1. Pt2Si (P31m), Al substituting for Pt (11-fold site), 1 in 18: rev-vdW-DF2 (remark: doubtful: it includes the strain energy of another functional's geometry) substitutional energy 0.0 eV
2. Zr2InN(001) surface (No. 63), slab thickness = 4.6 Å: r²SCAN mean nearest-neighbour (NN) spacing 2.422 Å, distance between the top and bottom atomic planes of the slab 2.709 Å, minimum interatomic distance 2.212 Å
3. ordered CoGa0.8Al0.2(110) surface (No. 123), slab thickness = 8.0 Å: r²SCAN DOS near EF (about ±0.2 eV) 0.623 states/eV per atom
4. Pd2InSb (No. 187), Sn_In, substitution level 1/8: r²SCAN+SOC DOS near EF (about ±0.4 eV) 0.467 states/eV per atom
5. YCo2P2 (No. 164), V_Co^{0}, 30-atom cell, chemical potentials of the pure elements: AM05 (remark: doubtful: it includes the strain energy of another functional's geometry) formation energy E_f 1.9 eV
6. CaFeO2Cl(100) surface (No. 12), slab thickness = 18.7 Å: GGA-PBEsol (remark: not the ground state) calculated band gap 0.0 eV
7. Ba5ZnCd5 (Amm2): r²SCAN calculated band gap 0.0 eV
8. TaMo3Se7Te (No. 156), P_Te, substitution level 1/4: MS0 (remark: doubtful: the cells may differ in a second way, such as a distortion that only some of them made, so their differences needn't come from the stated change) DOS near EF (about ±0.4 eV) 0.313 states/eV per atom
9. CuSiO3 (No. 51), Bi_Si, substitution level 1/6: r²SCAN (remark: not the ground state) total magnetization of the cell 5 Bohr magnetons, largest on-site spin moment 0.718 Bohr magnetons
10. BaLa2O4 (No. 227), Rb_Ba, substitution level 1/4: r²SCAN+rVV10 substitutional energy 4.8 eV
11. Ga2Al3BN6 (No. 146): HSE calculated largest spacing between adjacent energy levels near the Fermi level 4.750 eV, calculated energy gap between occupied and unoccupied states 4.750 eV
12. YWO4 (No. 15), V_O^{0} (3-fold site), 24 atoms per supercell: OFR2 (remark: doubtful: the average over energy may be far from the value at the Fermi level itself, and can even change the other way) DOS near EF (about ±0.4 eV) 0.252 states/eV per atom
13. MgZn3STe3 (Amm2), P substituting for S, 1 in 4: HSE calculated largest spacing between adjacent energy levels near the Fermi level 1.558 eV, calculated energy gap between occupied and unoccupied states 0.000 eV
14. Ta3Mo5 (No. 229), Hf_Mo (next to 8 Mo), substitution level 1/20: r²SCAN DOS near EF (about ±0.4 eV) 0.640 states/eV per atom
15. La2AuCu2 (No. 127): r²SCAN lattice constant a 7.592 Å, unit-cell edge length c 3.953 Å
16. Mg3Sc3CuGe2 (P-62m), (10-10) surface, 6.0 Å film: r²SCAN mean nearest-neighbour (NN) spacing 2.680 Å, distance between the top and bottom atomic planes of the slab 4.676 Å, minimum interatomic distance 2.605 Å
17. Ga6N2P3As (No. 156), Te_As, substitution level 1/4: BEEF-vdW (remark: doubtful: the moment doesn't fit the electron count, so bands are partly filled on this k-mesh) total magnetization of the cell 0.557 Bohr magnetons, largest on-site spin moment 0.034 Bohr magnetons
18. MnFe2Pd2Ni7 (P-4m2), Co substituting for Pd, 1 in 8: GGA-PBEsol substitutional energy 0.2 eV
19. L12 CoPt3, Sn_Pt, substitution level 1/24: BEEF-vdW (remark: doubtful: it includes the strain energy of another functional's geometry) substitutional energy -0.6 eV
20. HfRu2In (No. 123): AM05 DOS near EF (about ±0.4 eV) 0.712 states/eV per atom
21. Al5As3Sb2 (Cm), Te substituting for Sb (site 1 of 2), 1 in 6: HSE calculated largest spacing between adjacent energy levels near the Fermi level 1.699 eV, calculated energy gap between occupied and unoccupied states 0.000 eV
22. Mg2Tl(10-10) surface (No. 189), slab thickness = 21.1 Å: HSEsol (remark: doubtful: it includes the strain energy of another functional's geometry) specific surface energy 0.7 J m-2
23. Ag2HgBr2I2 (P2), neutral Ag vacancy (site 1 of 2), 28-atom cell: GGA-PBEsol average outward movement of the atoms coordinating the defect site -0.183 Å, largest displacement of a host atom 0.251 Å
24. ScTiNi (No. 189): r²SCAN DOS near EF (about ±0.4 eV) 0.773 states/eV per atom